## FeY6Sb2 (space group P-62m), Sn substituting for Sb (Sn_Sb), x_Sn = 16.7%
HISS results
density of states N(E) averaged over approximately E_F ± 0.4 eV: 0.438 states/eV per atom
spin polarization P close to the Fermi level: 17.16 %
net spin magnetisation per cell: 7.495 μB
maximum spin magnetic moment on a single atom: 2.723 μB